compound & space group & functional & optical transmission window width above the lowest-energy plasmon [eV] & width of the spectral range with hyperbolic behavior [eV] & C* (CIE L*C*h) & L* & CIE a* & b* \\
\hline
InTe & Fm-3m & r²SCAN+rVV10 & 0.09 & 0.00 & 17 & 73 & -10 & -14 \\
Mo2C8O2NCl4 & Amm2 & r²SCAN & 0.00 & 1.83 & 15 & 56 & 11 & 11 \\
Ba4TiTa3O12 & P4/mmm & r²SCAN & 2.60 & 0.00 & 30 & 24 & 30 & -4 \\
K$_{12}$WO$_6$ & Im$\bar{3}$m & r²SCAN & 0.00 & 0.00 & 26 & 39 & 6 & 25 \\
KNaCaCuO2 & I-4m2 & r²SCAN & 0.14 & 0.09 & 42 & 51 & 34 & 26 \\
LiMg$_2$SbP & Cm & r²SCAN & 0.00 & 1.71 & 13 & 56 & 13 & 0.0 \\
Ca6BiO6 & I4/mmm & r²SCAN & 2.14 & 2.26 & 57 & 83 & -14 & 56 \\
Ca2Th4P5 & I4/mmm & r²SCAN & 0.00 & 0.00 & 13 & 52 & -2 & -13 \\
Nd$_7$ThB$_{48}$ & Pm$\bar{3}$m & r²SCAN & 0.00 & 0.00 & 28 & 44 & 16 & -23 \\
Sr$_2$Y$_4$Bi$_3$O$_4$Te & P4/mmm & r²SCAN & 0.37 & 1.69 & 33 & 50 & 32 & -9 \\
Y$_6$Bi$_2$O$_6$Te & I4/mmm & r²SCAN & 0.85 & 1.55 & 21 & 40 & 7 & -19 \\
TaSe2 & P-6m2 & r²SCAN & 0.44 & 0.30 & 8 & 60 & -2 & -7 \\
YCuAsO & P4/nmm & r²SCAN & 0.42 & 0.66 & 11 & 52 & -10 & -5 \\
NaIn$_2$S$_3$ & P$\bar{3}$m1 & r²SCAN & 1.14 & 1.09 & 4 & 49 & -1 & -3 \\
Sc18CO6N11 & Pmm2 & r²SCAN & 0.43 & 0.00 & 21 & 33 & 0.00 & -21 \\
W$_6$O$_{15}$N & Cm & r²SCAN & 1.03 & 0.38 & 30 & 53 & 15 & 25 \\
Ca$_2$Al$_3$Zr$_{16}$N$_{21}$ & R3m & r²SCAN & 0.27 & 0.03 & 57 & 93 & -15 & 55 \\
Bi2GaO5 & C2/c & r²SCAN & 0.87 & 0.23 & 2 & 45 & -2 & 0.0 \\
Mg$_2$CoH$_6$ & P6$_3$mc & r²SCAN & 0.00 & 0.15 & 30 & 57 & 16 & 25 \\
ZnSe & Fm$\bar{3}$m & r²SCAN & 1.60 & 0.00 & 6 & 65 & -3 & -5 \\
LaNb$_3$O$_8$ & Amm2 & r²SCAN & 2.00 & 1.73 & 19 & 50 & 17 & 8 \\
Ca$_3$LaO$_4$ & Pm$\bar{3}$m & r²SCAN & 3.38 & 0.00 & 68 & 36 & 64 & 24 \\
LaTa$_2$O$_6$ & Pnma & r²SCAN & 0.54 & 0.08 & 12 & 29 & 1 & -12 \\
Tb$_3$PS$_2$ & Immm & r²SCAN & 0.18 & 0.00 & 55 & 54 & 51 & 20 \\